Ni12PtSb3 [P4/mmm, no. 123] by r2SCAN => mean atoms-in-molecules (AIM) charge on Ni -0.02 e, mean atoms-in-molecules (AIM) charge on Pt -0.68 e, mean atoms-in-molecules (AIM) charge on Sb 0.31 e
Mn2PuSi2 [I4/mmm, no. 139] by r2SCAN => mean atoms-in-molecules (AIM) charge on Pu 1.32 e, mean atoms-in-molecules (AIM) charge on Mn 0.32 e, mean atoms-in-molecules (AIM) charge on Si -0.98 e
C2Nb4PSn [P-6m2, no. 187] by r2SCAN => mean atoms-in-molecules (AIM) charge on Nb 1.42 e, mean atoms-in-molecules (AIM) charge on Sn -0.66 e, mean atoms-in-molecules (AIM) charge on C -1.87 e, mean atoms-in-molecules (AIM) charge on P -1.27 e
Al2InSc9 [P4/mmm, no. 123] by r2SCAN => mean atoms-in-molecules (AIM) charge on In -2.40 e, mean atoms-in-molecules (AIM) charge on Al -2.39 e
BaBr6NaY [P-31c, no. 163] by r2SCAN+rVV10 => mean atoms-in-molecules (AIM) charge on Na 0.87 e, mean atoms-in-molecules (AIM) charge on Ba 1.60 e, mean atoms-in-molecules (AIM) charge on Y 2.11 e, mean atoms-in-molecules (AIM) charge on Br -0.76 e
CoO5PZn [P-1, no. 2] by r2SCAN+U => mean atoms-in-molecules (AIM) charge on Zn 1.41 e, mean atoms-in-molecules (AIM) charge on Co 1.81 e, mean atoms-in-molecules (AIM) charge on P 3.87 e, mean atoms-in-molecules (AIM) charge on O -1.42 e
MgO3Si perovskite by r2SCAN => mean atoms-in-molecules (AIM) charge on Mg 1.77 e, mean atoms-in-molecules (AIM) charge on Si 3.34 e, mean atoms-in-molecules (AIM) charge on O -1.70 e
PdPt4V5 [P4/mmm, no. 123] by r2SCAN => mean atoms-in-molecules (AIM) charge on V 1.08 e, mean atoms-in-molecules (AIM) charge on Pd -0.94 e, mean atoms-in-molecules (AIM) charge on Pt -1.12 e
AgCu7 [C2/m, no. 12] by r2SCAN => mean atoms-in-molecules (AIM) charge on Cu 0.03 e, mean atoms-in-molecules (AIM) charge on Ag -0.18 e
Na3SbS4 [I-43m] by r2SCAN => mean atoms-in-molecules (AIM) charge on Na 0.87 e, mean atoms-in-molecules (AIM) charge on Sb 1.63 e, mean atoms-in-molecules (AIM) charge on S -1.06 e
CuGaMg14 [P-6m2, no. 187] by r2SCAN => mean atoms-in-molecules (AIM) charge on Cu -3.19 e, mean atoms-in-molecules (AIM) charge on Ga -2.79 e
AgBa2Ge3 [Fmmm, no. 69] by r2SCAN => mean atoms-in-molecules (AIM) charge on Ba 1.27 e, mean atoms-in-molecules (AIM) charge on Ag -0.44 e, mean atoms-in-molecules (AIM) charge on Ge -0.70 e
Co2PdTi2 [P4/mbm, no. 127] by r2SCAN => mean atoms-in-molecules (AIM) charge on Ti 1.39 e, mean atoms-in-molecules (AIM) charge on Co -0.94 e, mean atoms-in-molecules (AIM) charge on Pd -0.90 e
MoO12P3Ti [R3c, no. 161] by r2SCAN+U => mean atoms-in-molecules (AIM) charge on Ti 2.54 e, mean atoms-in-molecules (AIM) charge on Mo 2.85 e, mean atoms-in-molecules (AIM) charge on P 3.92 e, mean atoms-in-molecules (AIM) charge on O -1.43 e
Cr4CuFeSe8 [F-43m, no. 216] by r2SCAN => mean atoms-in-molecules (AIM) charge on Cu 0.48 e, mean atoms-in-molecules (AIM) charge on Fe 1.07 e, mean atoms-in-molecules (AIM) charge on Cr 1.26 e, mean atoms-in-molecules (AIM) charge on Se -0.82 e
PSrTe3 [P2_1/c, no. 14] by r2SCAN+rVV10 => mean atoms-in-molecules (AIM) charge on Sr 1.50 e, mean atoms-in-molecules (AIM) charge on P -0.18 e, mean atoms-in-molecules (AIM) charge on Te -0.44 e
hexagonal Ni17Y2 by r2SCAN => mean atoms-in-molecules (AIM) charge on Y 1.76 e, mean atoms-in-molecules (AIM) charge on Ni -0.21 e
K4TlF5 [Immm] by r2SCAN => mean atoms-in-molecules (AIM) charge on K 0.87 e, mean atoms-in-molecules (AIM) charge on Tl 0.81 e, mean atoms-in-molecules (AIM) charge on F -0.86 e
ZnF6 [P-1] by r2SCAN+rVV10 => mean atoms-in-molecules (AIM) charge on Zn 1.51 e, mean atoms-in-molecules (AIM) charge on F -0.25 e
ordered Ba0.5Sr0.5Mg0.5Zn0.5 [P4mm, no. 99] by r2SCAN => mean atoms-in-molecules (AIM) charge on Ba 0.96 e, mean atoms-in-molecules (AIM) charge on Sr 1.17 e, mean atoms-in-molecules (AIM) charge on Mg -0.84 e, mean atoms-in-molecules (AIM) charge on Zn -1.29 e
CsH8N3 [C222_1, no. 20] by r2SCAN+rVV10 => mean atoms-in-molecules (AIM) charge on Cs 0.85 e, mean atoms-in-molecules (AIM) charge on N -1.24 e, mean atoms-in-molecules (AIM) charge on H 0.36 e
Sc2Au4ZnIn [R-3m] by r2SCAN => mean atoms-in-molecules (AIM) charge on Sc 1.67 e, mean atoms-in-molecules (AIM) charge on Au -1.06 e, mean atoms-in-molecules (AIM) charge on Zn 0.46 e, mean atoms-in-molecules (AIM) charge on In 0.46 e
NbFe2Ni8 [C2/m] by r2SCAN => mean atoms-in-molecules (AIM) charge on Nb 1.26 e, mean atoms-in-molecules (AIM) charge on Fe 0.45 e, mean atoms-in-molecules (AIM) charge on Ni -0.27 e
Br2Eu2Te [R-3m, no. 166] by r2SCAN+rVV10 => mean atoms-in-molecules (AIM) charge on Eu 1.47 e, mean atoms-in-molecules (AIM) charge on Te -1.39 e, mean atoms-in-molecules (AIM) charge on Br -0.77 e